reaction IrO(MeCp)* → IrO* + (MeCp)* on Ir(211) / harmonic transition-state theory on r2SCAN+rVV10//rev-vdW-DF2 (remark: the same calculation in rev-vdW-DF2 missed its lab check on barriers; an adsorbate's ring lies on the surface, and has nearly left its metal) / log10(kf/s⁻¹) at 200 °C 11.1 / log10(kf/s⁻¹) at 300 °C 11.4 / log10(kf/s⁻¹) at 400 °C 11.6
Rh(hfac)(CO)2* → Rh(CF3C(O)CC(CF3)O)(CO)2* + H* on Rh(111) with 23.5 B atoms nm⁻² preadsorbed, 1.57 nm² cell, hfac: hexafluoroacetylacetonate / harmonic transition-state theory on r2SCAN+rVV10//rev-vdW-DF2 (remark: the same calculation in rev-vdW-DF2 missed its lab check on clean surfaces' barriers; the surface itself rearranges; the layer has a lower arrangement that the search missed; the barrier may be too high, as the path starts above the reactants' lowest state; the layer rearranges into a higher form than its reference, and a lower one may exist; the search may have missed a lower arrangement of the layer; only an estimate, as no saddle converged; the slab's lower magnetic state isn't used; may be too fast, as any rise to the separated fragments isn't counted) / log10(kf/s⁻¹) at 200 °C -5.3 / log10(kf/s⁻¹) at 300 °C -1.9 / log10(kf/s⁻¹) at 400 °C 0.5
dissociation step *Co(PF3)4 → *Co(PF3)3 + *PF3 on the (110) facet of CoSi2 terminated by both Co and Si / harmonic transition-state theory on optB88-vdW//rev-vdW-DF2 (remark: the same calculation in rev-vdW-DF2 missed its lab check on barriers) / log10(kf/s⁻¹) at 200 °C 6.3 / log10(kf/s⁻¹) at 300 °C 7.1 / log10(kf/s⁻¹) at 400 °C 7.7 / log10 kb (s⁻¹ per site, unit coverages) at 300 °C -16.0
reaction AlH(EtCp)* → Al(EtCp)* + H* on Al-terminated NiAl(100) / harmonic transition-state theory on r2SCAN+rVV10//rev-vdW-DF2 (remark: the same calculation in rev-vdW-DF2 missed its lab check on barriers; an adsorbate's ring lies on the surface, and has nearly left its metal) / log10(kf/s⁻¹) at 200 °C 6.6 / log10(kf/s⁻¹) at 300 °C 7.8 / log10(kf/s⁻¹) at 400 °C 8.7 / log10 kb (s⁻¹ per site, unit coverages) at 300 °C 8.3
reaction MoI4* + H* → MoI3* + HI* on Si-terminated tetragonal MoSi2(112) precovered with 7.3 H per nm², 1.24 nm² surface supercell / harmonic transition-state theory on RPBE//rev-vdW-DF2 (remark: the surface itself rearranges; the layer rearranges into a higher form than its reference, and a lower one may exist; it may split as it lands; only an estimate, as no saddle converged; may be too fast, as any rise to the separated fragments isn't counted) / log10 of the forward rate constant in s⁻¹ at 200 °C, per site at unit coverages -7.0 / log10 of the forward rate constant in s⁻¹ at 300 °C, per site at unit coverages -3.5 / log10 of the forward rate constant in s⁻¹ at 400 °C, per site at unit coverages -1.1
MoF5* dissociation to MoF4* + F* on Si/Mo(110) with 10.7 Si atoms/nm², 1.12 nm² surface supercell / harmonic transition-state theory on rev-vdW-DF2 (remark: this method missed its lab check on clean surfaces' barriers; a ligand has nearly left the adsorbed molecule; may be too fast, as any rise to the separated fragments isn't counted) / log10(kf/s⁻¹) at 200 °C 12.0 / log10(kf/s⁻¹) at 300 °C 12.1 / log10(kf/s⁻¹) at 400 °C 12.1
reaction Ru(chd)(CO)3* → Ru(cyclo[CH2CHCHCHCHCH])(CO)3* + H* on Al-terminated RuAl(100) precovered with 6.2 CH3 per nm², 1.61 nm² cell, chd: 1,3-cyclohexadiene / harmonic transition-state theory on RPBE//rev-vdW-DF2 (remark: the barrier may be too high, as the path starts above the reactants' lowest state; may be too fast, as any rise to the separated fragments isn't counted; the reactant is unbound in this method, so this means little) / log10(kf/s⁻¹) at 200 °C -34.1 / log10(kf/s⁻¹) at 300 °C -26.2 / log10(kf/s⁻¹) at 400 °C -20.7
dissociation of adsorbed CHCHCH into adsorbed C2H2 and CH on the Al-terminated Ni2Al3(10-11) surface / harmonic transition-state theory on optB88-vdW//rev-vdW-DF2 (remark: the same calculation in rev-vdW-DF2 missed its lab check on barriers; a much lower path may exist) / log10(kf/s⁻¹) at 200 °C -2.5 / log10(kf/s⁻¹) at 300 °C 0.2 / log10(kf/s⁻¹) at 400 °C 2.1 / log10 kb (s⁻¹ per site, unit coverages) at 300 °C -6.9